## Al2YInN4 (space group P3m1), +3% biaxial strain in the (0001) plane, other dimensions held
WC results
calculated bandgap: 1.2 eV

## C5H4N2Se2 (space group P21/m), at 1.5 GPa
r2SCAN+D3(BJ) results
unit-cell parameter a: 6.546 Å
unit-cell parameter b: 5.530 Å
unit-cell parameter c: 8.141 Å
D_calc: 2.900 g/cm³
mean nearest-neighbour distance: 1.257 Å
minimum first-shell distance around Se: 1.842 Å

## VSiO2 (space group R-3m)
HSE06 results
calculated bandgap: 0.0 eV

## Cs2RbLaF6 (space group Fm-3m)
PBEsol results
atomic volume: 24 Å³ per atom

## Al4CuNi5 (space group P4/mmm)
PET-OMat-S (machine-learned potential) results
formation energy: -0.5 eV per atom

## Cu7ScO12 (space group Im-3)
r2SCAN results
atomic volume: 9 Å³ per atom

## SrZrPI (space group R3m)
LDA results
remark: doubtful: the average over energy may be far from the value at the Fermi level itself, and can even change the other way
DOS near E_F (about ±0.2 eV): 0.429 states/eV per atom

## ZrMgN2 (space group I4_1/amd)
HSEsol results
calculated minimum direct band gap: 1.501 eV

## ordered ScZrSe1.5S1.5 (space group Pm)
MACE-MPA-0 (machine-learned potential) results
formation energy: -1.6 eV per atom

## NiCu5Co4 (space group P2/m), +0.8% uniaxial strain along [100]
PBEsol results
DOS near E_F (about ±0.2 eV): 1.105 states/eV per atom
spin polarization near E_F: -65.42 %
largest local spin magnetic moment μ_spin: 1.652 μB
elastic strain energy: 0.396 meV atom⁻¹
uniaxial tensile stress (negative in compression): 1.598 GPa

## Ag2HgSiSSe3 (space group Cm)
LDA results
remark: doubtful: it includes the strain energy of another functional's geometry
formation energy: -0.2 eV per atom

## Pb6Se5 (space group C2/m)
HSE06 results
DOS near E_F (about ±0.4 eV): 0.142 states/eV per atom